Calculated properties

Ge3Rh5 (space group P-3m1, trigonal) by DFT (r2SCAN) → density ρ 10.14 g/cm^3, energy relative to competing phases 72 meV/atom, cohesive energy per atom 5.28 eV/atom, electronic DOS g(E_F) 0.54 per eV per atom; vs lab value: Ge3Rh5 (orthorhombic, Pbam): density 11.6 g/cm³ (pycnometric)
Sr6Mn2Fe2O13 (space group Cmmm) by r²SCAN+U → density ρ 5.29 g/cm^3, energy relative to competing phases 8 meV/atom
Bi2Hg3Sb2 (space group R-3m, rhombohedral) by r²SCAN+D4 → density ρ 9.83 g/cm^3, electronic DOS g(E_F) 0.286 per eV per atom
Lu3O (space group P-3m1, trigonal) by DFT (r2SCAN) → density ρ 9.43 g/cm^3, energy relative to competing phases 66 meV/atom, cohesive energy per atom 5.50 eV/atom, electronic DOS g(E_F) 0.37 per eV per atom